According to DFT-r2SCAN, TlLaBr4 (R-3m) has an atomic volume of 35.7 Å^3/atom.